Hf$_2$PtAu$_6$ intermetallic (space group C2/m)
functional: r2SCAN
optical reflectivity R at 450 nm: 49 %
optical reflectivity R at 550 nm: 50 %
optical reflectivity R at 633 nm: 52 %
optical reflectivity R at 650 nm: 52 %